Calculated properties

With DFT (r2SCAN), we obtain for InRh2Y2 (P4/mbm) a magnetic moment of 0.00 Bohr magnetons per atom.

Calculations on CaK4I6 (R-3c) with r²SCAN+rVV10 yield a magnetic moment of 0.00 Bohr magnetons per atom.

Calculations on BaRaLi2H6 (P4/mmm) with DFT (r2SCAN) yield a magnetic moment of 0.00 Bohr magnetons per atom.

Calculations on Fe2ZrGe2 (I4/mmm) with DFT (r2SCAN) (remark: the magnetic order is undecided) yield a magnetic moment of 0.00 Bohr magnetons per atom.